At the HSE06 hybrid DFT level, PdSeO4 (C2/c) shows a calculated band gap of 3.25 eV.
At the HSE06 hybrid DFT level, cubic Cs2PbSnBr6 (Fm-3m, No. 225) shows a calculated band gap of 1.39 eV.
According to r2SCAN+rVV10, LiCuZrS3 (Cmc21) has a calculated band gap of 0.80 eV.
According to r2SCAN+D4, orthorhombic BiCl2 (Ccce, No. 68) has a calculated band gap of 1.17 eV.